Within r2SCAN+rVV10, ordered Ta0.5Nb0.5Ru (P4/mmm, tetragonal) is found to have a formation enthalpy of -0.32 eV/atom.